cubic TlPbI₃ [Pm-3m], external pressure of 6 GPa | PBEsol | hole effective mass mh* harmonically averaged over directions: 0.034 m_0
cubic SnS₂ [Fd-3m], +0.8% uniaxial strain parallel to [111] | PBE | hole effective mass mh* harmonically averaged over directions: 0.824 m_0
tetragonal ordered In₀.₅Ga₀.₅P [P-4m2] | r²SCAN | hole effective mass mh* harmonically averaged over directions: 0.209 m_0
cubic Mg₂SiO₄ [Fd-3m], -3% isotropic strain within the (001) plane | PBE (remark: doubtful) | hole effective mass mh* harmonically averaged over directions: 4.180 m_0
tetragonal GaBP₂ [P-4m2] | r²SCAN+rVV10 | hole effective mass mh* harmonically averaged over directions: 0.243 m_0
monoclinic YAl₂N₃ [C2/c] | r²SCAN | hole effective mass mh* harmonically averaged over directions: 0.538 m_0
ScInN2 [C2] | LAK | hole effective mass mh* harmonically averaged over directions: 0.755 m_0
4H-ZnS, +3% biaxial strain parallel to (0001), zero out-of-plane strain | PBE | hole effective mass mh* harmonically averaged over directions: 0.387 m_0 | E(ε) − E(0): 16.89 meV per atom | mean in-plane stress σ∥ (positive = tensile): 4.403 GPa; vs measured: unstrained ZnS (phase not stated): hole mass = 0.59 m_e
rhombohedral B₂PSb [R3m] | PBEsol (remark: doubtful: the gap is so narrow that the bands may be inverted) | hole effective mass mh* harmonically averaged over directions: 0.254 m_0
ScBa2TaO6 [Pmmm], on the lattice of ScPb2TaO6 | LDA (remark: doubtful) | hole effective mass mh* harmonically averaged over directions: 0.710 m_0
alpha-Bi₂SeO₅, -3% isotropic strain within the (100) plane | r²SCAN+D4 | hole effective mass mh* harmonically averaged over directions: 1.887 m_0
trigonal Y₂InGa₃N₆ [P31m] | r²SCAN+rVV10 (remark: doubtful) | hole effective mass mh* harmonically averaged over directions: 4.000 m_0